## non-crystalline Ga-Zn oxide of metal composition Ga:Zn = 1:1, Ga atom (bonded to 5 O at 1.84 to 2.20 Å), sample 6, generated by quenching, no defect introduced
LAK on r2SCAN geometries results
remark: such values missed their lab check; a learned potential made the glass
quadrupole interaction constant C_Q of the ⁷¹Ga nucleus: 22.5 MHz

## substitutional Hf on an Ga site near the amorphous HfO₂/amorphous InGaZnO₄ interface, 6.1 Å from interface 1 in a-InGaZnO₄, coordinated by 4 O
HSE06 results
remark: one site in one model
net spin moment, q = +1: 0.00 μ_B
nearest-neighbor distance of the Hf atom, to O, charge state +1: 2.000 Å
IAO charge of the Hf atom, charge state +1: 1.62 e

## bare (0001) β-Si₃N₄, Cl atom (in Cl4Si2; bonded to Si) of reacted Si2Cl6 (split into Cl4Si2 (on N and Si) and 2 × Cl (on Si)), at a coverage of 0.67/nm²
r2SCAN ΔSCF on r2SCAN+rVV10 geometries results
remark: its lab check passed, but had no case like this; the surface is metastable, as it has a lower form; other products may be lower
Cl 2p3/2 core-level binding energy (CLBE, from the surface's pre-adsorption vacuum level, aligned to one measured peak): 205.61 eV

## amorphous 1:2:1 indium-gallium-zinc oxide, O atom (bonded to 1 In and 2 Ga; 2.90 Å from the defect) at an O vacancy (charge +2; the missing O was bonded to 1 In and 3 Ga; nearest metals In at 2.0 Å, Ga at 2.3 Å, Ga at 2.3 Å, Ga at 2.6 Å and Ga at 3.4 Å)
LAK on r2SCAN geometries results
remark: such values missed their lab check; a learned potential made the glass; includes a lasting rearrangement of the glass
¹⁷O quadrupolar coupling constant C_Q: 4.69 MHz

## the aqueous cleavage of the Zn-Se bond of Zn(OH)(H2O)2-SeH (a cluster model of ZnSe) by water, 3 further explicit waters, in pure water, hydrolysis
PBE0-D3(BJ)/SMD//B3LYP-D4 results
remark: this method missed its lab check; the change with temperature is unreliable; the metal has fewer neighbors than in many solids, so may react far more easily than its film; the metal may hold too few waters; ωB97M-V's barriers on metals are below measured ones
log10 of the Eyring rate constant per bond (s⁻¹) in pure water at 80 °C: 4.6
log10 of the Eyring rate constant per bond (s⁻¹) in pure water at 160 °C: 5.6

## rhombohedral lanthanum aluminate, Ca_La–Mg_Al pair, charge 0, atom: Mg with 6 O at 1.96 to 2.14 Å, part of the defect
r2SCAN ΔSCF results
remark: such values missed their lab check, which had only other elements; the frozen core may make Mg's shifts 10 to 20% too large
Mg 2p BE shift referenced to the magnesium-on-aluminum defect with charge -1: 0.43 eV
Mg 2p initial-state CLS vs. Mg_Al (q = -1): 0.41 eV
final-state contribution to the Mg 2p core-level shift relative to Mg on the Al site in charge state -1: 0.02 eV

## Ru(0001), with a full layer of H in fcc hollows, surface Ru atom (bonded to 3 H and 9 Ru, and to Si of the adsorbate; 0.2 Å above the adsorbate-free surface's top heavy atom; one of 2 alike) beside intact adsorbed SiH3, coverage 0.99 per nm²
RPBE ΔSCF on r2SCAN+rVV10 geometries results
remark: its lab check passed, but had no case like this; a bond of the surface opens
Ru 3d5/2 core-level binding energy (CLBE, Fermi-level reference, aligned to one measured peak): 280.02 eV
EB(Ru 3d5/2) − EB(substrate Ru 3d5/2): 0.02 eV

## short-circuited Mo(110)/Hf₀.₅Zr₀.₅O₂(001)/Mo(110) capacitor with a polar Pca2_1 film, 8 cation planes thick, ordered alloy, bcc Mo strained to fit the film, abrupt single-domain model, polarization counted from cubic fluorite, with Hf in place of all the outermost cations at its top interface
r2SCAN+rVV10 results
remark: not checked against measurements; such voltages were far off in lab checks, mostly with the wrong sign
built-in potential difference at zero D field (electron SBH, top minus bottom): -0.06 V